DFT results

Task: estimate the DFT-PBEsol result for one adsorbed Mo atom on a (110)-oriented Cu substrate compressed by 1.5% along both in-plane directions (remark: not checked against measurements; the adatom is metastable, as it's lower once it enters or rearranges the surface; functionals disagree on its spin).
Answer: lowest hopping diffusion barrier 0.176 eV, adatom migration barrier for hopping in the second most favourable direction 1.661 eV and adatom–substrate atom exchange barrier 0.115 eV